Simulation summary

NiPt3Au4 in R-3m by MACE-MPA-0 (machine-learned potential) => E_f 0.07 eV per atom
WMoC2 in Amm2 by PBEsol => E_f -0.24 eV per atom
Ba2PdPtH8 in C2/m by PET-MAD-S 1.6 (machine-learned potential) => E_f -0.52 eV per atom
ZnGa2 in Fm-3m by RPA@r2SCAN => E_f 0.07 eV per atom
Heusler SnPd2Hf in Fm-3m by optB86b-vdW => E_f -0.71 eV per atom
ZnCdSr in P4/nmm by PET-OMat-S (machine-learned potential) (remark: doubtful: it relaxed to a cell whose proportions differ from the given one's by over 8%) => E_f -0.25 eV per atom
PbHf2Sr3O9 in P-3m1 by r2SCAN+rVV10 => E_f -3.08 eV per atom
Cu2Ru4NbTa in I4/mmm by PBEsol => E_f -0.10 eV per atom
Pb4S2SeTe in P4mm by LDA => E_f -0.48 eV per atom
magnesium sulfate in I-4 by rev-vdW-DF2 (remark: doubtful: it includes the strain energy of another functional's geometry) => E_f -2.05 eV per atom [experimental value: MgSO4 (orthorhombic): formation enthalpy -1284.9 kJ/mol (298 K)]
Bi4ZrHf3Y4 in C2/m by HSE06 => E_f -0.62 eV per atom
Rh4SiP in R-3m by TM => E_f -0.73 eV per atom
TiIrP in F-43m by WC => E_f -0.95 eV per atom
LiTi3 in P4/mmm by HSE06 => E_f 0.18 eV per atom
Sn2NbSr2BaO9 in P3m1 by r2SCAN => E_f -2.61 eV per atom
ZnMg3STe3 in R3m by HSE06 => E_f -1.01 eV per atom
GaInAg2SSe3 in P1 by LDA => E_f -0.43 eV per atom
CsIn4I5 in I4/m by PET-OMAD-S (machine-learned potential) => E_f -0.73 eV per atom
ZnBaPH in P3m1 by r2SCAN => E_f -0.84 eV per atom
Pd5InAs in P4/mmm by vdW-DF-C09 (remark: doubtful: it includes the strain energy of another functional's geometry) => E_f -0.43 eV per atom
BaAg5 in P6/mmm by r2SCAN => E_f -0.16 eV per atom
PtV4 in R-3m by LDA (remark: doubtful: it includes the strain energy of another functional's geometry) => E_f -0.26 eV per atom
Al5N2As3 in Imm2 by mBEEF => E_f -0.77 eV per atom
MgNi4Sb in C2/m by MACE-MPA-0 (machine-learned potential) (remark: doubtful) => E_f -0.11 eV per atom